bare (110) face of InP, reaction As (adatom) + P (top layer) → As (top layer) + P (adatom) (incorporation of an adatom), 1.47 nm² surface cell by r²SCAN+rVV10 -> mean length of the As atom's bonds to the host (as an adatom) 2.79 Å, mean length of the As atom's bonds to the host (in the top layer) 2.62 Å
Si(001)-(2×1):H at an in-plane strain of −1.5%, neutral As atom on Si's site, surface cell area 2.29 nm² by r²SCAN+rVV10 -> average As–host bond length in the topmost atomic layer 2.41 Å, avg. As-host bond length (As in atomic layer 2) 2.41 Å, mean length of the As atom's bonds to the host (in the third atomic layer (between the dimer rows)) 2.44 Å, mean length of the As atom's bonds to the host (in the third atomic layer (under a dimer row)) 2.39 Å, mean length of the As atom's bonds to the host (in the fourth atomic layer (between the dimer rows)) 2.43 Å, mean length of the As atom's bonds to the host (in the fourth atomic layer (under a dimer row)) 2.38 Å
clean 2-layer Ge/Si(001)-2×1, neutral As atom on Si's site, surface cell area 2.36 nm² by r²SCAN+rVV10 (remark: the reference has a trapped carrier, so it depends on that one's depth) -> mean length of the As atom's bonds to the host (in the third atomic layer (between the dimer rows)) 2.46 Å, mean length of the As atom's bonds to the host (in the third atomic layer (under a dimer row)) 2.43 Å, mean length of the As atom's bonds to the host (in the fourth atomic layer (between the dimer rows)) 2.44 Å, mean length of the As atom's bonds to the host (in the fourth atomic layer (under a dimer row)) 2.41 Å, average As–host bond length for As in the sixth atomic layer 2.42 Å, mean length of the As atom's bonds to the host (in the ninth atomic layer) 2.42 Å
unpassivated, adsorbate-free Ge(001) surface, 2×1, neutral As atom on Ge's site, surface cell area 1.28 nm² by r²SCAN+rVV10 -> average As–host bond length in the topmost atomic layer 2.48 Å, avg. As-host bond length (As in atomic layer 2) 2.51 Å, mean length of the As atom's bonds to the host (in the third atomic layer (between the dimer rows)) 2.51 Å, mean length of the As atom's bonds to the host (in the third atomic layer (under a dimer row)) 2.48 Å, mean length of the As atom's bonds to the host (in the fourth atomic layer (between the dimer rows)) 2.52 Å, mean length of the As atom's bonds to the host (in the fourth atomic layer (under a dimer row)) 2.48 Å